{"compound": "MoVS2Se2", "space_group": "P3m1", "system": "at 3 GPa", "method": "PBEsol+DMFT", "maximum long-time d-shell magnetic moment in the paramagnetic phase [μ_B]": 0.502, "largest equal-time local magnetic moment of any d shell [μ_B]": 1.841, "quasiparticle mass enhancement 1/Z": 1.453}
{"compound": "WAg5", "space_group": "R32", "method": "DFT (PBEsol)", "Voigt–Reuss–Hill shear modulus [GPa]": 42.73, "aggregate Young's modulus Y (VRH) [GPa]": 117.2, "elastic constant C11 [GPa]": 238.2, "elastic constant C12 [GPa]": 129.2, "elastic constant C13 [GPa]": 101.2, "elastic constant C33 [GPa]": 231.6}
{"compound": "Mg3Zn3S2Te4", "space_group": "Cm, #8", "method": "vdW-DF2", "volume [Å3/atom]": 29.9}
{"compound": "stannite Cu2MnSnS4", "system": "biaxial ε∥ = +1%, (110) plane", "method": "r2SCAN meta-GGA", "volume [Å3/atom]": 20.6}
{"compound": "Nb3S5Te", "space_group": "Cm, #8", "method": "r2SCAN+D3(BJ)", "min. optical phonon freq. at Γ (imag. as negative) [1/cm]": 91.87}
{"compound": "inverse perovskite Er3InN", "method": "rMS-RPBEl", "total magnetic moment per atom [μB per atom]": 1.63}
{"compound": "NbZr3", "space_group": "Pmm2, #25", "system": "using the HfZr3 cell parameters", "method": "DFT (PBEsol)", "mean distance to the closest neighbouring atom [angstrom]": 3.015, "average nearest-neighbor distance at the 12-coordinate Nb site [angstrom]": 3.178}
{"compound": "Ca2IrCuC", "space_group": "P4/mmm, #123", "method": "SOGGA", "min. optical phonon freq. at Γ (imag. as negative) [1/cm]": -33.21}